Relaxed structures from a DFT study of interstitial O near the interface of amorphous HfO2 on monolayer MoS2

They can include metastable forms and reference structures, such as a clean host or a free molecule. Learned potentials proposed many of the starting structures, and made any amorphous part.

A periodic cell (H8Hf46Mo16O97S32, charge -2), relaxed in r2SCAN+rVV10:
199
Lattice="12.6898 0 0 0 10.9897 0 0 0 19.6023" pbc="T T T"
S 1.222 1.399 1.534
S 4.386 1.404 1.526
S 7.567 1.405 1.512
S 10.748 1.416 1.54
S 2.797 4.134 1.542
S 5.977 4.137 1.514
S 9.16 4.137 1.523
S 12.333 4.128 1.521
S 1.231 6.886 1.499
S 4.381 6.902 1.522
S 7.571 6.893 1.497
S 10.745 6.875 1.485
S 2.821 9.658 1.508
S 5.978 9.657 1.528
S 9.16 9.669 1.515
S 12.342 9.657 1.485
Mo 1.233 8.721 3.049
Mo 10.761 8.717 3.033
Mo 2.806 0.485 3.091
Mo 5.98 0.489 3.083
Mo 9.152 0.495 3.077
Mo 12.33 0.473 3.086
Mo 1.221 3.225 3.106
Mo 4.397 3.23 3.088
Mo 7.57 3.237 3.075
Mo 10.745 3.242 3.095
Mo 2.811 5.976 3.077
Mo 5.983 5.981 3.059
Mo 9.151 5.977 3.058
Mo 12.336 5.973 3.06
Mo 4.399 8.732 3.075
Mo 7.564 8.725 3.057
S 1.21 1.38 4.649
S 4.396 1.399 4.648
S 7.561 1.407 4.64
S 10.728 1.396 4.648
S 5.988 4.161 4.628
S 9.147 4.164 4.64
S 12.33 4.171 4.647
S 1.23 6.896 4.622
S 4.407 6.895 4.625
S 7.569 6.9 4.611
S 10.736 6.894 4.595
S 2.806 9.629 4.631
S 5.99 9.639 4.638
S 9.167 9.613 4.577
S 12.34 9.608 4.596
S 2.822 4.153 4.654
H 9.044 10.119 6.696
H 11.226 7.448 6.998
O 2.502 2.064 7.211
H 9.036 3.42 7.162
O 12.071 2.593 7.329
O 11.909 10.691 7.251
O 12.119 7.531 7.354
O 9.17 10.799 7.368
H 6.317 5.438 7.459
Hf 10.729 1.216 7.567
O 1.607 4.793 7.61
O 6.738 6.31 7.566
O 3.653 6.638 7.648
O 5.348 3.891 7.805
O 4.321 9.824 7.808
O 8.963 2.811 7.917
O 1.912 9.817 7.946
Hf 3.115 0.55 8.318
O 5.191 1.109 8.257
Hf 1.048 2.881 8.338
Hf 3.611 4.738 8.292
O 11.011 5.011 8.333
Hf 12.661 9.308 8.388
O 7.592 8.988 8.495
Hf 0.102 5.839 8.571
Hf 3.255 8.257 8.622
Hf 6.621 2.601 8.675
Hf 5.996 10.222 8.851
O 1.288 7.55 9.028
O 7.521 0.68 9.251
O 1.055 1.14 9.291
Hf 7.237 7.052 9.28
O 9.141 6.455 9.449
O 10.73 8.862 9.41
Hf 9.123 10.071 9.431
O 10.496 0.727 9.459
O 2.979 3.205 9.579
O 7.507 4.416 9.565
Hf 9.634 4.416 9.633
O 5.319 8.114 9.556
O 0.556 4.274 9.867
O 3.756 5.534 10.17
O 3.185 0.196 10.313
O 0.442 9.748 10.329
O 5.97 2.545 10.528
O 12.227 6.567 10.457
O 11.133 3.199 10.595
O 3.062 8.301 10.727
O 5.801 10.591 10.776
O 8.483 8.559 10.878
O 8.579 2.652 11.007
Hf 10.254 7.37 10.985
O 6.524 6.244 11.097
Hf 1.175 0.547 11.19
Hf 0.872 7.994 11.169
Hf 4.638 7.003 11.277
O 8.907 10.951 11.331
Hf 7.127 1.073 11.449
Hf 10.342 1.575 11.359
O 10.288 5.354 11.388
Hf 3.034 3.966 11.48
Hf 6.891 4.165 11.583
Hf 12.239 4.681 11.662
Hf 4.056 10.223 11.871
O 1.57 5.35 11.962
O 1.842 2.295 12.085
O 11.672 8.304 12.145
O 12.084 0.773 12.216
O 4.956 4.235 12.294
O 5.223 8.624 12.475
O 2.075 10.237 12.46
Hf 8.34 9.317 12.808
O 4.584 0.662 13.039
O 6.908 2.434 13.046
O 8.243 4.67 13.043
O 9.34 7.411 13.013
O 1.528 7.878 13.004
O 3.778 6.563 13.087
O 7.159 10.87 13.179
O 9.854 1.719 13.329
O 12.333 3.526 13.347
O 12.229 6.108 13.563
O 10.013 9.884 13.561
O 2.892 3.977 13.682
Hf 1.854 6.064 13.961
Hf 11.117 7.914 14.138
Hf 11.235 0.421 14.218
Hf 1.384 2.587 14.151
O 6.053 5.954 14.156
Hf 5.037 7.737 14.318
Hf 8.582 3.029 14.354
Hf 8.087 6.29 14.395
O 7.19 8.314 14.357
Hf 1.62 9.454 14.366
Hf 5.95 0.859 14.477
Hf 4.728 4.438 14.497
O 12.289 9.611 14.593
O 1.739 0.539 14.654
O 3.562 9.088 14.804
Hf 11.624 4.739 15.132
O 10.02 6.091 15.101
O 4.856 2.46 15.165
O 1.03 4.559 15.233
O 1.438 7.53 15.338
O 12.523 1.815 15.415
O 3.495 5.835 15.434
O 7.557 1.774 15.542
O 10.216 3.27 15.534
O 7.822 4.533 15.529
O 5.654 10.247 15.616
O 9.999 8.647 15.825
O 10.26 0.612 15.883
O 2.363 2.59 16.096
O 12.007 6.646 16.228
O 7.887 6.948 16.407
O 5.22 7.745 16.352
O 5.321 4.505 16.581
Hf 7.076 8.85 16.557
O 1.646 9.673 16.625
Hf 1.277 0.738 16.725
Hf 3.893 9.514 16.825
O 8.102 10.459 16.812
O 12.011 4.17 17.041
Hf 4.303 2.44 17.118
Hf 10.157 7.034 17.108
Hf 1.325 3.996 17.235
Hf 0.837 7.721 17.201
O 3.345 0.521 17.307
Hf 11.237 2.169 17.278
Hf 10.306 10.149 17.333
Hf 7.413 5.056 17.424
Hf 3.906 6.008 17.406
O 12.114 0.153 17.505
Hf 7.792 1.421 17.52
O 1.681 5.936 17.782
O 3.108 7.926 17.81
O 5.826 1.384 17.903
O 0.644 2.259 18.037
O 11.643 8.389 17.96
O 7.733 3.295 18.128
O 3.337 4.008 18.063
O 5.664 9.487 18.105
O 9.225 5.631 18.164
O 8.938 8.54 18.2
O 9.616 0.823 18.332
H 5.804 10.422 18.354
O 5.786 6.078 18.498
H 10.269 4.101 18.662
O 10.499 3.17 18.832
H 5.953 6.858 19.04
H 8.841 8.34 19.136

A periodic cell (H8Hf46Mo16O97S32), relaxed in r2SCAN+rVV10:
199
Lattice="12.6898 0 0 0 10.9897 0 0 0 19.6023" pbc="T T T"
O 1.717 0.934 0.215
S 7.87 1.069 1.52
S 11.092 1.066 1.526
S 0.013 3.817 1.517
S 9.493 3.822 1.496
S 7.872 6.582 1.536
S 11.092 6.57 1.497
S 0.01 9.314 1.53
S 4.713 1.065 1.601
S 3.159 3.816 1.594
S 6.281 3.831 1.552
S 1.594 6.573 1.56
S 4.707 6.585 1.624
S 3.176 9.323 1.601
S 6.302 9.311 1.6
S 9.496 9.323 1.559
S 1.606 1.028 1.684
Mo 12.637 0.127 3.116
Mo 6.317 0.164 3.135
Mo 9.48 0.178 3.078
Mo 1.565 2.925 3.135
Mo 7.902 2.914 3.062
Mo 11.087 2.92 3.061
Mo 6.32 5.655 3.125
Mo 9.489 5.66 3.05
Mo 12.67 5.651 3.075
Mo 1.572 8.395 3.124
Mo 7.905 8.396 3.117
Mo 11.105 8.391 3.072
Mo 3.181 0.128 3.196
Mo 4.736 2.904 3.154
Mo 3.149 5.646 3.155
Mo 4.733 8.396 3.179
S 7.913 1.107 4.642
S 11.036 1.111 4.634
S 9.496 3.836 4.609
S 12.641 3.845 4.643
S 11.066 6.554 4.609
S 9.518 9.313 4.622
S 1.523 1.062 4.669
S 4.762 1.083 4.732
S 3.153 3.824 4.719
S 6.356 3.819 4.671
S 4.749 6.548 4.715
S 1.537 6.56 4.68
S 7.934 6.561 4.655
S 3.134 9.275 4.738
S 6.345 9.319 4.711
S 12.662 9.289 4.659
H 9.01 10.113 6.686
H 8.95 3.465 7.141
H 11.114 7.51 7.069
O 2.394 2.106 7.204
O 11.974 2.641 7.333
O 11.842 10.721 7.254
O 9.09 10.826 7.33
H 6.22 5.528 7.404
O 12.024 7.587 7.381
Hf 10.655 1.242 7.536
O 6.628 6.403 7.525
O 1.51 4.84 7.585
O 3.555 6.717 7.587
O 5.248 3.97 7.76
O 4.231 9.884 7.807
O 8.857 2.879 7.912
O 1.831 9.86 7.959
O 5.089 1.181 8.247
Hf 3.515 4.824 8.242
Hf 3.019 0.599 8.311
Hf 0.957 2.933 8.327
O 10.94 5.058 8.333
Hf 12.586 9.358 8.414
O 7.484 9.055 8.472
Hf 6.51 2.679 8.635
Hf 0.022 5.898 8.554
Hf 3.18 8.304 8.624
Hf 5.902 10.298 8.836
O 1.219 7.588 9.041
O 7.425 0.759 9.224
Hf 7.123 7.122 9.248
O 0.958 1.196 9.289
O 10.397 0.789 9.433
O 9.037 6.521 9.411
O 10.627 8.933 9.409
Hf 9.017 10.137 9.403
O 7.387 4.505 9.536
O 2.904 3.289 9.551
Hf 9.523 4.484 9.601
O 5.212 8.17 9.561
O 0.529 4.345 9.9
O 3.613 5.66 10.119
O 3.087 0.271 10.311
O 12.099 6.633 10.423
O 0.375 9.782 10.361
O 5.867 2.631 10.499
O 11.047 3.281 10.565
O 2.974 8.382 10.759
O 8.361 8.631 10.845
O 5.714 10.666 10.767
Hf 10.132 7.442 10.943
O 8.479 2.747 10.987
O 6.419 6.321 11.083
Hf 1.083 0.612 11.186
Hf 0.796 8.001 11.173
O 8.794 0.037 11.304
Hf 10.232 1.66 11.309
Hf 4.534 7.058 11.295
Hf 7.022 1.161 11.414
Hf 2.832 4.104 11.406
O 10.17 5.423 11.372
Hf 6.753 4.261 11.532
Hf 12.117 4.774 11.622
Hf 3.959 10.285 11.848
O 1.433 5.575 11.932
O 1.702 2.408 12.075
O 11.563 8.355 12.123
O 11.967 0.853 12.192
O 4.784 4.38 12.243
O 5.164 8.7 12.466
O 2.007 10.372 12.499
Hf 8.193 9.405 12.758
O 4.473 0.732 13.028
O 6.771 2.544 13.017
O 8.106 4.786 13.007
O 9.207 7.498 12.982
O 1.425 8.015 13.03
O 3.674 6.674 13.141
O 7.066 0.002 13.179
O 9.731 1.798 13.285
O 12.232 3.684 13.349
O 9.893 9.934 13.513
O 12.115 6.251 13.589
O 2.696 4.145 13.654
Hf 1.72 6.199 13.974
Hf 11.111 0.463 14.136
Hf 1.248 2.708 14.131
Hf 10.999 8.04 14.07
O 5.938 6.072 14.176
Hf 8.455 3.13 14.258
Hf 4.961 7.878 14.326
Hf 5.82 1.006 14.44
Hf 4.558 4.585 14.42
Hf 7.973 6.397 14.367
O 7.115 8.433 14.379
Hf 1.542 9.583 14.383
O 12.185 9.691 14.567
O 1.627 0.667 14.679
O 3.505 9.249 14.822
O 4.705 2.627 15.116
Hf 11.485 4.907 15.119
O 9.901 6.268 15.111
O 12.36 1.887 15.326
O 0.854 4.703 15.297
O 10.109 3.395 15.425
O 1.363 7.663 15.367
O 7.445 1.913 15.524
O 7.724 4.637 15.487
O 3.361 5.93 15.466
O 5.66 10.428 15.669
O 10.094 0.663 15.795
O 9.79 8.845 15.872
O 2.176 2.736 16.108
O 11.895 6.814 16.235
O 7.778 7.038 16.45
O 5.187 7.931 16.351
O 5.21 4.619 16.596
Hf 7.035 9.017 16.581
O 1.573 9.81 16.644
Hf 1.202 0.86 16.736
Hf 3.842 9.652 16.839
Hf 11.132 2.246 17.003
Hf 4.152 2.612 17.085
O 11.72 4.3 17.117
Hf 10.078 7.238 17.076
O 3.293 0.667 17.234
Hf 0.735 7.891 17.207
O 8.001 10.671 17.178
Hf 1.125 4.147 17.264
Hf 7.129 5.19 17.306
Hf 10.174 10.323 17.343
O 11.99 0.248 17.383
Hf 3.726 6.13 17.428
Hf 7.665 1.688 17.494
O 1.497 6.092 17.816
O 3.008 8.048 17.793
O 5.721 1.736 17.921
O 0.384 2.397 17.944
O 11.495 8.574 17.931
O 3.144 4.166 18.038
O 7.775 3.569 18.135
O 5.593 9.554 18.147
O 9.677 1.419 18.18
O 9.104 5.784 18.213
O 8.824 8.621 18.22
O 5.612 6.244 18.48
H 9.485 4.986 18.598
H 5.795 10.412 18.551
H 5.773 7.084 18.927
H 8.711 8.464 19.163

A periodic cell (H8Hf46Mo16O97S32), relaxed in r2SCAN+rVV10:
199
Lattice="12.6898 0 0 0 10.9897 0 0 0 19.6023" pbc="T T T"
O 0.083 4.303 0.133
S 1.556 1.502 1.526
S 7.843 1.499 1.49
S 11.066 1.501 1.489
S 6.267 4.245 1.532
S 9.469 4.223 1.494
S 1.56 6.982 1.525
S 7.847 6.98 1.498
S 11.066 6.963 1.464
S 12.675 9.738 1.466
S 3.144 9.75 1.53
S 6.272 9.753 1.541
S 9.467 9.754 1.468
S 4.689 1.51 1.552
S 0.009 4.248 1.619
S 3.133 4.248 1.581
S 4.681 7.01 1.581
Mo 9.458 0.586 3.025
Mo 9.46 6.071 3.029
Mo 7.877 8.821 3.043
Mo 11.067 8.812 2.998
Mo 3.112 0.579 3.106
Mo 6.286 0.587 3.091
Mo 12.639 0.566 3.05
Mo 1.569 3.304 3.128
Mo 4.712 3.332 3.124
Mo 7.876 3.332 3.054
Mo 11.038 3.315 3.065
Mo 3.121 6.079 3.132
Mo 6.288 6.077 3.092
Mo 12.647 6.107 3.08
Mo 1.549 8.818 3.063
Mo 4.709 8.834 3.115
S 9.49 9.72 4.54
S 1.495 1.451 4.646
S 7.891 1.503 4.614
S 11.022 1.467 4.606
S 6.321 4.248 4.649
S 9.459 4.257 4.612
S 12.624 4.252 4.623
S 7.898 7 4.611
S 11.016 7.006 4.577
S 12.633 9.711 4.579
S 4.705 1.49 4.671
S 3.139 4.247 4.704
S 1.53 7.012 4.664
S 4.724 6.998 4.677
S 3.106 9.733 4.657
S 6.322 9.741 4.652
H 8.991 10.08 6.692
H 11.147 7.415 7.059
O 2.434 2.022 7.247
H 8.97 3.388 7.173
O 12 2.55 7.345
O 11.812 10.625 7.26
H 6.236 5.405 7.418
O 12.048 7.488 7.395
O 9.068 10.776 7.352
O 6.659 6.274 7.533
Hf 10.658 1.17 7.566
O 1.518 4.738 7.619
O 3.573 6.59 7.62
O 5.257 3.843 7.782
O 4.232 9.765 7.824
O 8.889 2.78 7.927
O 1.829 9.753 7.963
Hf 3.027 0.488 8.334
O 5.095 1.056 8.267
Hf 3.523 4.696 8.271
Hf 0.971 2.828 8.361
O 10.939 4.957 8.356
Hf 12.585 9.267 8.421
O 7.495 8.941 8.48
Hf 0.025 5.791 8.582
Hf 3.179 8.187 8.634
Hf 6.516 2.557 8.664
Hf 5.906 10.173 8.853
O 1.221 7.486 9.063
O 7.424 0.641 9.252
O 0.957 1.079 9.307
Hf 7.129 7.002 9.261
O 9.04 6.401 9.433
O 10.628 8.82 9.419
Hf 9.02 10.029 9.415
O 10.401 0.682 9.453
O 2.901 3.17 9.593
O 7.398 4.375 9.56
Hf 9.532 4.37 9.628
O 5.224 8.052 9.568
O 0.509 4.228 9.915
O 3.625 5.525 10.154
O 3.089 0.154 10.333
O 0.366 9.678 10.37
O 5.869 2.506 10.523
O 12.119 6.518 10.457
O 11.046 3.16 10.599
O 2.983 8.268 10.762
O 5.714 10.534 10.787
O 8.361 8.507 10.857
O 8.477 2.62 11.015
Hf 10.137 7.326 10.954
O 6.419 6.189 11.095
Hf 1.086 0.501 11.21
Hf 0.804 7.908 11.189
Hf 10.231 1.535 11.335
Hf 4.54 6.942 11.301
O 8.796 10.9 11.321
Hf 7.022 1.032 11.438
O 10.183 5.312 11.394
Hf 2.858 3.969 11.455
Hf 6.764 4.13 11.562
Hf 12.126 4.646 11.654
Hf 3.958 10.155 11.868
O 1.432 5.404 11.975
O 1.712 2.279 12.114
O 11.566 8.234 12.142
O 11.965 0.726 12.213
O 4.799 4.208 12.286
O 5.153 8.565 12.502
O 1.993 10.217 12.499
Hf 8.177 9.264 12.774
O 6.775 2.407 13.044
O 8.123 4.648 13.034
O 9.205 7.363 12.996
O 1.442 7.858 13.044
O 4.466 0.597 13.051
O 3.674 6.51 13.121
O 7.059 10.853 13.197
O 9.725 1.658 13.307
O 12.247 3.558 13.392
O 9.874 9.795 13.533
O 2.703 4.008 13.708
O 12.128 6.124 13.656
Hf 1.709 6.041 14.008
Hf 10.987 7.911 14.075
Hf 11.097 0.324 14.157
Hf 1.255 2.575 14.184
O 5.953 5.917 14.184
Hf 8.461 2.991 14.289
Hf 4.932 7.697 14.347
Hf 4.569 4.435 14.447
Hf 7.984 6.259 14.397
O 7.109 8.288 14.401
Hf 1.535 9.43 14.394
Hf 5.818 0.864 14.464
O 12.182 9.56 14.563
O 1.657 0.522 14.685
O 3.489 9.077 14.847
O 4.687 2.47 15.144
O 9.925 6.137 15.138
Hf 11.504 4.748 15.177
O 12.362 1.712 15.347
O 0.87 4.544 15.382
O 1.296 7.514 15.385
O 7.441 1.77 15.546
O 10.112 3.239 15.45
O 7.731 4.5 15.515
O 3.402 5.853 15.456
O 5.634 10.292 15.694
O 10.085 0.506 15.821
O 9.835 8.685 15.889
O 2.154 2.578 16.173
O 11.914 6.542 16.402
O 5.183 7.78 16.369
O 7.774 6.896 16.476
O 5.203 4.472 16.606
Hf 7.015 8.864 16.588
Hf 1.196 0.686 16.729
O 1.573 9.646 16.653
Hf 3.833 9.498 16.859
Hf 11.137 2.049 17.038
Hf 4.137 2.445 17.113
Hf 10.094 7.081 17.111
O 11.724 4.052 17.151
Hf 0.746 7.718 17.248
O 7.992 10.506 17.183
O 3.263 0.505 17.322
Hf 7.12 5.042 17.33
O 11.983 0.06 17.392
Hf 1.095 3.963 17.41
Hf 3.719 5.972 17.441
Hf 10.169 10.153 17.375
Hf 7.664 1.529 17.513
O 1.57 5.933 17.817
O 3.013 7.906 17.823
O 5.72 1.563 17.931
O 0.417 2.136 18.014
O 11.514 8.429 17.956
O 7.763 3.415 18.149
O 3.167 3.989 18.08
O 9.668 1.24 18.212
O 9.094 5.636 18.236
O 5.589 9.389 18.164
O 8.85 8.473 18.256
O 5.593 6.083 18.515
H 9.488 4.836 18.605
H 5.796 10.249 18.558
H 5.749 6.933 18.945
H 8.696 8.246 19.179

A periodic cell (H8Hf46Mo16O97S32, charge +2), relaxed in r2SCAN+rVV10:
199
Lattice="12.6898 0 0 0 10.9897 0 0 0 19.6023" pbc="T T T"
S 6.041 4.017 1.549
S 9.238 4.006 1.542
S 7.632 6.775 1.534
S 10.827 6.762 1.523
S 12.427 9.522 1.541
S 1.31 1.253 1.599
S 4.454 1.268 1.589
S 7.627 1.269 1.552
S 10.816 1.268 1.589
S 2.884 4.005 1.593
S 12.423 3.989 1.565
S 1.319 6.761 1.561
S 4.453 6.777 1.584
S 2.899 9.525 1.585
S 6.044 9.522 1.591
S 9.232 9.54 1.575
Mo 12.402 0.343 3.129
Mo 6.049 0.36 3.135
Mo 9.214 0.369 3.12
Mo 1.295 3.088 3.146
Mo 4.474 3.102 3.137
Mo 7.639 3.11 3.091
Mo 10.825 3.113 3.115
Mo 2.892 5.842 3.134
Mo 12.406 5.845 3.092
Mo 6.06 5.852 3.102
Mo 9.224 5.854 3.071
Mo 1.306 8.587 3.114
Mo 4.471 8.597 3.145
Mo 7.637 8.594 3.107
Mo 10.838 8.59 3.079
Mo 2.882 0.352 3.163
S 9.224 4.041 4.645
S 7.655 6.763 4.645
S 10.804 6.757 4.621
S 9.242 9.488 4.623
S 12.406 9.487 4.645
S 1.275 1.256 4.697
S 4.476 1.276 4.702
S 7.635 1.294 4.673
S 10.795 1.28 4.67
S 2.895 4.015 4.693
S 6.077 4.03 4.659
S 12.396 4.039 4.672
S 1.294 6.755 4.667
S 4.49 6.754 4.678
S 2.879 9.491 4.693
S 6.072 9.51 4.693
H 9.032 10.13 6.703
H 11.167 7.474 7.084
O 2.468 2.079 7.18
H 9.034 3.441 7.153
O 11.88 10.701 7.231
O 12.05 2.609 7.295
O 9.135 10.837 7.349
H 6.279 5.466 7.423
O 12.091 7.558 7.354
O 6.695 6.342 7.521
Hf 10.71 1.233 7.561
O 1.58 4.81 7.581
O 3.621 6.672 7.601
O 5.313 3.926 7.766
O 4.295 9.852 7.79
O 8.953 2.84 7.914
O 1.89 9.837 7.934
O 5.159 1.14 8.237
Hf 3.089 0.572 8.3
Hf 1.019 2.902 8.311
Hf 3.582 4.778 8.259
O 11.007 5.031 8.319
Hf 12.643 9.338 8.386
Hf 0.092 5.868 8.549
O 7.558 9.019 8.461
Hf 6.58 2.635 8.643
Hf 3.239 8.279 8.605
Hf 5.97 10.256 8.825
O 1.279 7.57 9.027
O 7.489 0.72 9.24
Hf 7.196 7.085 9.235
O 1.02 1.161 9.268
O 9.107 6.475 9.404
O 10.694 8.884 9.391
Hf 9.087 10.1 9.406
O 10.476 0.74 9.453
O 7.472 4.443 9.536
O 5.286 8.134 9.543
O 2.962 3.233 9.552
Hf 9.603 4.444 9.593
O 0.57 4.3 9.872
O 3.691 5.59 10.142
O 3.148 0.232 10.303
O 0.426 9.76 10.336
O 12.199 6.584 10.437
O 5.938 2.587 10.507
O 11.116 3.228 10.567
O 3.046 8.344 10.734
O 8.437 8.581 10.842
O 5.772 10.617 10.76
Hf 10.209 7.394 10.918
O 8.545 2.696 11.013
O 6.49 6.267 11.066
Hf 0.873 7.995 11.147
Hf 1.152 0.575 11.164
Hf 10.293 1.614 11.319
Hf 4.614 7.024 11.265
O 8.86 10.978 11.313
Hf 7.084 1.107 11.414
Hf 2.95 4.024 11.425
O 10.259 5.382 11.363
Hf 6.847 4.21 11.537
Hf 12.2 4.708 11.614
Hf 4.025 10.235 11.836
O 1.51 5.445 11.959
O 1.771 2.354 12.08
O 11.642 8.314 12.105
O 12.042 0.813 12.196
O 4.886 4.284 12.266
O 5.223 8.645 12.475
O 2.055 10.293 12.469
Hf 8.261 9.349 12.753
O 4.523 0.67 13.039
O 6.85 2.48 13.041
O 8.207 4.724 13.02
O 9.288 7.444 12.981
O 1.521 7.928 13.008
O 3.766 6.582 13.106
O 7.12 10.92 13.171
O 9.82 1.755 13.31
O 12.31 3.631 13.382
O 9.961 9.895 13.511
O 2.8 4.058 13.679
O 12.207 6.207 13.669
Hf 1.808 6.124 13.957
Hf 11.065 8.003 14.025
Hf 11.202 0.407 14.116
Hf 1.326 2.659 14.126
O 6.05 5.998 14.166
Hf 8.528 3.062 14.266
Hf 5.025 7.774 14.311
Hf 1.611 9.493 14.349
Hf 5.888 0.932 14.433
Hf 4.665 4.511 14.418
Hf 8.082 6.331 14.381
O 7.195 8.361 14.391
O 12.268 9.65 14.535
O 1.726 0.598 14.644
O 3.554 9.122 14.826
O 4.784 2.553 15.137
O 10.046 6.234 15.136
Hf 11.598 4.828 15.178
O 0.983 4.644 15.303
O 12.466 1.811 15.388
O 3.472 5.901 15.446
O 1.312 7.578 15.36
O 7.517 1.833 15.537
O 10.186 3.343 15.482
O 7.852 4.582 15.498
O 5.704 10.341 15.66
O 10.199 0.569 15.805
O 9.964 8.751 15.86
O 2.246 2.644 16.155
O 5.25 7.814 16.357
O 7.888 6.971 16.476
O 5.341 4.57 16.576
O 12.021 6.475 16.566
Hf 7.09 8.917 16.554
O 1.648 9.739 16.603
Hf 1.309 0.749 16.662
Hf 3.925 9.584 16.821
Hf 11.104 2.132 17.024
Hf 4.248 2.526 17.097
Hf 10.198 7.153 17.102
O 8.094 10.54 17.11
O 11.969 3.996 17.157
Hf 0.856 7.796 17.233
O 3.364 0.579 17.259
Hf 1.296 4.145 17.258
Hf 7.245 5.1 17.318
Hf 10.261 10.213 17.341
O 12.102 0.268 17.422
Hf 3.893 6.101 17.411
Hf 7.709 1.559 17.5
O 1.717 6.014 17.837
O 3.082 8.009 17.79
O 11.649 8.569 17.879
O 5.785 1.62 17.963
O 3.316 4.099 18.027
O 7.89 3.447 18.1
O 5.675 9.46 18.133
O 9.694 1.237 18.205
O 9.214 5.693 18.233
O 0.931 2.265 18.29
O 9.008 8.556 18.259
O 5.741 6.159 18.521
H 5.87 10.319 18.535
H 9.59 4.905 18.642
O 12.363 2.126 18.914
H 5.928 6.996 18.965
H 8.906 8.407 19.204
